Compound; Symmetry; Case; Functional; Remark; Result
amorphous InGaZnO4 (cooled at 3 K/ps); -; "O atom (bonded to 2 In, 1 Ga and 1 Zn; 3.52 Å from the defect) at interstitial H (charge -1; as H on metal; nearest metals In at 1.9 Å, In at 2.0 Å, Ga at 2.7 Å, Ga at 2.8 Å and Zn at 3.0 Å)"; LAK on r2SCAN geometries; "such values missed their lab check; a learned potential made the glass; usually not the lowest form at this charge"; C_Q (e²qQ/h) of ¹⁷O -1.63 MHz
MnP-type NiSi(010) / 4 atomic planes of hcp Ru(0001) / MnP-type NiSi(010) junction; -; layers named in order from the bottom, domain matching 3:13:3 in surface cells, strain within 2.8%, close-packed rows offset in azimuth by 3° then 3° relative to the preceding layer; DFT (r2SCAN); "an idealized interface; a lower structure may exist"; "interlayer spacing (between the Ru and the upper NiSi) 2.07 Å; Ru–Si distance of closest approach between the Ru interlayer and the NiSi on top 2.36 Å; Ru–Ni distance of closest approach between the Ru interlayer and the NiSi on top 2.46 Å"
monoclinic ZrO2; P21/c; interstitial N, in the lowest form on its migration path; DFT (PBEsol); not checked against measurements; "algebraically smallest eigenvalue of Pij, the elastic dipole tensor, in the +3 charge state with EF at the valence-band edge (positive if the crystal expands) 1.3 eV; second-largest principal value of the elastic dipole tensor Pij at q = +3 with the Fermi level at the valence band edge (positive sign for expansion) 8.7 eV; largest principal elastic dipole component, q = +3, Fermi level referenced to and set at the VBM (positive sign for lattice dilation) 16.0 eV"
elementary step SiH3SiH2SiH2* → SiH2SiH2* + SiH3* over silicon-terminated ZrSi2(021) indexed with c < a < b; -; -; harmonic transition-state theory on optB88-vdW//rev-vdW-DF2; the same calculation in rev-vdW-DF2 missed its lab check on barriers; "200 °C forward rate constant, log10(k/s⁻¹) 6.7; 300 °C forward rate constant, log10(k/s⁻¹) 7.8; 400 °C forward rate constant, log10(k/s⁻¹) 8.5; log10 of the backward rate constant in site⁻¹ s⁻¹ at 300 °C and unit coverages -4.5"
hydroxylated (101) face of α-cristobalite (SiO2) bearing 4.9 Q³ silanols per nm²; -; "etch step (*NH)(*O)2SiF + HF(g) + H2O(g) → (*NH)(*O)SiF2 + *OH + H2O(g) (HF breaking the Si-O back bond, with H2O as the proton's relay; NH in place of one of the site's O neighbours), 1.63 nm² slab model"; RPBE//r2SCAN+rVV10; "not checked against measurements; a better way to the gas may need less"; desorption energy of the gas-phase product 0.35 eV
an isolated pair of neutral Sc and Ag atoms; -; lowest electronic state found, classical scattering by the repulsive part of the potential, by centre-of-mass energy; scalar-relativistic Hartree-Fock; not checked against measurements; "σm at 100 eV 4.13 Å²; σm at 300 eV 2.50 Å²; σm at 1000 eV 1.37 Å²; σm at 3000 eV 0.698 Å²"
splitting of surface-bound C2H2 into 2 surface-bound CH fragments on the (111) face of rhodium already carrying 3.0 CHC per square nanometer; -; lateral cell area: 1.01 nm²; optB88-vdW//rev-vdW-DF2; "the same calculation in rev-vdW-DF2 missed its lab check on clean surfaces' barriers; any barrier to entering the layer is left out"; transition-state energy relative to the gas-phase reactant -1.61 eV
gas-phase dissociation MeCH=NH → CH3CHN + H; -; parent molecule: ethanimine; r2SCAN-D4//ωB97X-D3(BJ); not checked against measurements; bond cleavage energy at 0 K 3.60 eV